Calculations on the reaction Ru(CH3)Cp(CO)2* → Ru(CH2)Cp(CO)2* + H* on Ru(0001) with rev-vdW-DF2 (remark: this method puts whole depositions too far uphill) yield a reaction energy (each species adsorbed separately) of -0.72 eV.

Calculations on the dissociation of adsorbed CH3CH into adsorbed CH2CH and H on Co(0001) with optB88-vdW//rev-vdW-DF2 (remark: not checked against measurements) yield a reaction energy (each species adsorbed separately) of -0.08 eV.

Calculations on the reaction MoO2Cl2 → MoO2Cl2* (in which the surface's O-Si bond parts) at a full inhibitor layer of butanethiol (bound by BuSH → C4H9S* + H*; 0.7 per nm²) on dehydrated a-SiO2 (1.4 free OH nm⁻², strained and exposed Si) (1.45 nm² cell) with ωB97M-V//r2SCAN+rVV10 (remark: not checked against measurements; one patch of a glass that a learned potential made; the slab has a lower form) yield a reaction energy (from the separated reactants to the adsorbed products) of -1.40 eV.

With rev-vdW-DF2, we obtain for dissociation of adsorbed cyclo[CCCH2CH2CHCHCH2CH] into cyclo[CCCH2CH2CCHCH2CH]* and H* on Rh(211) (remark: not checked against measurements) a reaction energy (each species adsorbed separately) of 0.33 eV.

With rev-vdW-DF2//r2SCAN+rVV10, we obtain for the reaction MoCl5 → MoCl4* + Cl* at a full inhibitor layer of (dimethylamino)dimethyl(octyl)silane (bound by SiMe2(nOct)(NMe2) → SiC11H26N* + CH3*; 1.3 per nm²), less one molecule per cell, on bare W(110) (1.48 nm² cell) (remark: not checked against measurements; other bonds change too; the inhibitors move aside, over an unknown barrier) a reaction energy (from the separated reactants to the adsorbed products) of -6.53 eV.

With r2SCAN+rVV10//rev-vdW-DF2, we obtain for the reaction Mo(N(CH3)2)2* + H* → Mo(N(CH3)2)* + HN(CH3)2* on Mo(111) (remark: this method puts whole depositions too far uphill) a reaction energy (each species adsorbed separately) of 0.77 eV.

With rev-vdW-DF2, we obtain for the reaction cyclo[CH2CHCHCHCHCH]* → C6H6* + H* on Si-terminated C54-TiSi2(111) (remark: not checked against measurements) a reaction energy (each species adsorbed separately) of -0.54 eV.

With rev-vdW-DF2//r2SCAN+rVV10, we obtain for the reaction [C4H9S]* + Hf(OtBu)4 → OtBu* + [C4H9S]Hf(OtBu)3* (Hf(OtBu)4 = tetrakis(tert-butoxo)hafnium) at a full inhibitor layer of butanethiol (bound by BuSH → C4H9S* + ½ H2; 6.1 per nm²) on clean Cu(111) (1.48 nm² cell) (remark: not checked against measurements; a product has no bond to the surface, and might desorb; a surface atom is drawn up, over an unknown barrier) a reaction energy (from the separated reactants to the adsorbed products) of 2.03 eV and a reaction energy (from the separated reactants to the separated products) of 4.17 eV.

With optB88-vdW//rev-vdW-DF2, we obtain for the reaction SiF2N(CH3)2* → SiFN(CH3)2* + F* on Ni-terminated δ-Ni2Si(100) (axes b < a < c) (remark: not checked against measurements) a reaction energy (each species adsorbed separately) of 0.73 eV.

With r2SCAN+rVV10, we obtain for the reaction Zr(NMe2)4 → Zr(NMe2)3* + NMe2* (Zr(NMe2)4 = tetrakis(dimethylamido)zirconium) at a full inhibitor layer of (dimethylamino)trimethylsilane (bound by SiMe3(NMe2) + H* → SiC3H9* + C2H7N; 3.0 per nm²) on hydroxylated m-ZrO2(-111) slab carrying 4.5 bridging OH per nm² (1.33 nm² cell) (remark: not checked against measurements; other bonds change too) a reaction energy (from the separated reactants to the adsorbed products) of 0.96 eV.

Calculations on the CH3C(O)NC* + O* → CH2C(O)NC* + OH* step on the (111) surface of Ni with rev-vdW-DF2 (remark: not checked against measurements) yield a reaction energy (each species adsorbed separately) of 0.93 eV.

Calculations on the reaction Hf-O + HF → Hf-F + H-O of one molecule with one Hf-O bond in Hf2Si2O5N2 (amorphous) (at one 1.89 Å bond picked as typical, with the attacked Hf bonded to 3 O and 2 N, and the leaving O to 1 Si and 1 Hf at an angle of 157° to the bond) with r2SCAN+rVV10 (remark: this method missed its lab check on reaction energies; a learned potential made the glass; the search is unsure in glasses with a metal; the attacked bond doesn't fully break) yield a reaction energy (from the free gas and the empty glass, negative if favourable) of -0.35 eV.

Calculations on the reaction aniline → NHPh* + H* (by N-H scission, opening one of the surface's Si-Si bonds) on OH/H-terminated Si(100)-(2×1) (one of each per dimer, all OH on the same side of the dimer row) (1.18 nm² cell) with r2SCAN+rVV10 (remark: not checked against measurements) yield a reaction energy (from the separated reactants to the adsorbed products, with the surface annealed) of -0.87 eV.

Calculations on the process Mo(NH2)Cl(a) → Mo(HCl)(NH)(a) on a β-Mo2N(001) slab terminated by Mo/N with r2SCAN+rVV10//rev-vdW-DF2 (remark: this method puts whole depositions too far uphill; the program warned about an electronic state) yield a reaction energy (each species adsorbed separately) of 2.76 eV.

Calculations on the reaction Ti(N(CH3)2)2(NH3)(Cp)* → Ti(N(CH3)2)2(Cp)* + NH3* on N/Ti-terminated TiN(100) with RPBE//rev-vdW-DF2 (remark: this method puts whole depositions too far uphill) yield a reaction energy (each species adsorbed separately) of -0.94 eV.

With rev-vdW-DF2, we obtain for MoO2(a) → MoO(a) + O(a) on the Si-terminated (112) face of the tetragonal polymorph of MoSi2 (remark: this method puts whole depositions too far uphill) a reaction energy (each species adsorbed separately) of 0.28 eV.

Calculations on the reaction [C6H13S]* + Hf(NMe2)4 → NMe2* + [C6H13S]Hf(NMe2)3 (Hf(NMe2)4 = tetrakis(dimethylamido)hafnium) at a full inhibitor layer of hexanethiol (bound by HexSH + OH* → C6H13S* + H2O; 4.2 per nm²), less one molecule per cell, on a-HfO2 with a surface OH coverage of 6.7 per nm² (1.19 nm² cell) with optB88-vdW//r2SCAN+rVV10 (remark: not checked against measurements; one patch of a glass that a learned potential made; the separated products may be too high) yield a reaction energy (from the separated reactants to the separated products) of 0.10 eV.

Calculations on the reaction N-H* + MoO2Cl2 → N-MoO2Cl* + HCl at a full inhibitor layer of benzoic acid (bound by PhCOOH + NH2* → C7H5O2* + NH3; 4.3 per nm²) on amorphous Si3N4 with surface densities of 4.3 NH2 and 4.3 NH per nm² (1.16 nm² cell) with rev-vdW-DF2//r2SCAN+rVV10 (remark: not checked against measurements; its edge-sharing tetrahedra may be unusually reactive; one patch of a glass that a learned potential made; the slab has a lower form) yield a reaction energy (from the separated reactants to the separated products) of 1.73 eV.

With r2SCAN on r2SCAN+rVV10 geometries, we obtain for the reaction Si-H + H2 → Si-H + H2 of one molecule with one Si-H bond in hydrogenated amorphous SiCN with 39 atomic percent hydrogen (simulated as Si36N22C28H54) (at one 1.5 Å bond picked as typical, with the attacked Si bonded to 1 H, 1 N and 2 C, and the leaving H to 1 Si) (remark: the same calculation in r2SCAN+rVV10 missed its lab check on reaction energies; the glass is a bond-switching model; an exchange, so it measures only a rearrangement of the glass) a reaction energy (from the free gas and the empty glass, with the by-product removed to the gas, negative if favourable) of 0.00 eV.

Calculations on SiClN(C(CH3)(NCH3))(CH3)* → Me-amd* + SiCl* on the Co/Si-terminated CoSi(100) surface (Me-amd: N,N'-dimethylacetamidinate) with r2SCAN+rVV10//rev-vdW-DF2 (remark: not checked against measurements; the slab's lower magnetic state isn't used) yield a reaction energy (each species adsorbed separately) of -0.26 eV.

With r2SCAN+rVV10, we obtain for the reaction O-H* + Ti(NMe2)4 → O-Ti(NMe2)3* + HNMe2 (first ligand exchange) on OH-terminated amorphous InGaZnO4 (6.9 OH/nm²) (1.16 nm² cell) (remark: not checked against measurements; one patch of a glass that a learned potential made; other bonds change too) a reaction energy (from the separated reactants to the separated products) of -2.29 eV, a reaction energy (from the separated reactants to the adsorbed products, before desorption) of -2.90 eV and a desorption energy of the gaseous product of 0.61 eV.

With optB88-vdW//r2SCAN+rVV10, we obtain for the reaction [C2H3O2]* + Ru(tmm)(CO)3 → [C2H3O2]Ru(tmm)(CO)2* + CO (Ru(tmm)(CO)3 = tricarbonyl(trimethylenemethane)ruthenium) at a full inhibitor layer of acetic acid (bound by AcOH + OH* → C2H3O2* + H2O; 5.6 per nm²), less one molecule per cell, on Cu2O(100) with 5.6 bridging OH per nm² (a model of copper's native oxide) (1.43 nm² cell) (remark: not checked against measurements) a reaction energy (from the separated reactants to the adsorbed products) of 0.78 eV and a reaction energy (from the separated reactants to the separated products) of 0.91 eV.

Calculations on the reaction HCN* → CH* + N* on Si-terminated CoSi2(111) with optB88-vdW//rev-vdW-DF2 (remark: not checked against measurements; the surface itself rearranges) yield a reaction energy (each species adsorbed separately) of 1.29 eV.

With r2SCAN+rVV10//rev-vdW-DF2, we obtain for *Rh(C2H5)(PF3)2 + *H → *Rh(PF3)2 + *C2H6 on the mixed Al/Rh-terminated RhAl(110) surface (remark: this method puts whole depositions too far uphill) a reaction energy (each species adsorbed separately) of -0.66 eV.